Simulation summary

With rev-vdW-DF2//r2SCAN+rVV10, we obtain for BF3 adsorbed on Si(100)-(2×1), with one F on each dimer atom (coverage 0.85 per nm², intact) (remark: not checked against measurements) an E_slab+ads − E_slab − E_ads,free of -0.25 eV.
With r2SCAN+rVV10, we obtain for Ge(OEt)4 adsorbed on α-cristobalite SiO2(101) with 4.9 single silanols per nm² (molecular adsorption, coverage 0.61 nm⁻²) (remark: this method missed its lab check) an E_slab+ads − E_slab − E_ads,free of -1.25 eV.
With HSE06-D3//r2SCAN+rVV10, we obtain for Pt(MeCp)Me3 adsorbed on bare InP(110) (molecular adsorption, coverage 0.68 nm⁻²) (remark: the same calculation in r2SCAN+rVV10 missed its lab check; partly dissociated, with a bond stretched by over 18%) an E_slab+ads − E_slab − E_ads,free of -1.53 eV.
With r2SCAN+rVV10, we obtain for WF₆ adsorbed on TiN(111) with a full monolayer of O at the next N lattice sites and 1/3 ML H bonded to the O (molecular adsorption, coverage 1.08 nm⁻²) (remark: not checked against measurements; an idealized termination) an E_slab+ads − E_slab − E_ads,free of -0.97 eV.
With RPBE//rev-vdW-DF2, we obtain for CH₃OH adsorbed on C49 TiSi₂(021) with Si termination (a < c < b setting) (remark: the same calculation in rev-vdW-DF2 missed its lab check) a chemisorption or physisorption energy (negative if bound) of -0.06 eV and a formation energy w.r.t. CH₄(g) + H₂O(g) + H₂(g) of 1.23 eV.
With rev-vdW-DF2, we obtain for Al(Me-amd)(C2H5)2 adsorbed on Al/Rh-terminated RhAl(110) (Me-amd: N,N'-dimethylacetamidinate) (remark: this method missed its lab check) a chemisorption or physisorption energy (negative if bound) of -1.79 eV and a ΔE_form (ref. Al(s), CH₄(g), NH₃(g), H₂(g)) of 4.35 eV.
Calculations on MoF₆ adsorption on fluorinated monoclinic HfO₂(001), bridging F coverage 7.6 nm⁻² (molecular adsorption, coverage 0.95 nm⁻²) with RPBE-D3//r2SCAN+rVV10 (remark: not checked against measurements; partly dissociated, with a bond stretched by over 18%; one of several forms of this termination; the surface is metastable, as it has a lower form; at best metastable, as a reacted form is lower in r2SCAN+rVV10) yield an E_slab+ads − E_slab − E_ads,free of -0.46 eV.
Calculations on CoCp2 adsorbed on Ir(111), with a quarter layer of O in fcc hollows (2×2) (molecular adsorption, coverage 0.98 nm⁻²) with rev-vdW-DF2 (remark: not checked against measurements) yield an E_slab+ads − E_slab − E_ads,free of -1.83 eV.
With vdW-DF2, we obtain for MeSH adsorbed on bare cubic TaN(100), distorted (molecular adsorption, coverage 0.65 nm⁻²) (remark: the same calculation in r2SCAN+rVV10 missed its lab check; the thin slab distorts; the surface is metastable, as it has a lower form) an E_slab+ads − E_slab − E_ads,free of -0.80 eV.
With RPBE//rev-vdW-DF2, we obtain for an adsorbed Cl atom on Si-terminated tetragonal MoSi₂(112) in the presence of preadsorbed O (9.7 atoms nm⁻²) (A = 1.24 nm²) (remark: the same calculation in rev-vdW-DF2 missed its lab check on clean surfaces; the surface itself rearranges; the layer rearranges into a lower form than its reference; the layer has a lower arrangement that the search missed; the search may have missed a lower arrangement of the layer; may include a further rebuilding of the surface) a chemisorption or physisorption energy (negative if bound) of -3.30 eV and an adsorption energy penalty vs. the clean surface (positive = weaker binding) of 0.16 eV.
Calculations on Nb(OEt)5 adsorbed on hydroxylated α-Al2O3(0001), with 15.3 bridging OH per nm² (molecular adsorption, coverage 0.73 nm⁻²) with RPBE-D3//r2SCAN+rVV10 (remark: not checked against measurements; counts from the monomer, though the vapour can be largely dimers) yield an E_slab+ads − E_slab − E_ads,free of -1.78 eV.
With rev-vdW-DF2//r2SCAN+rVV10, we obtain for acetylacetone (enol) adsorbed on bare monoclinic ZrO2(-111) (molecular adsorption, coverage 0.75 nm⁻²) (remark: at best metastable, as a reacted form is lower in r2SCAN+rVV10) an E_slab+ads − E_slab − E_ads,free of -1.37 eV.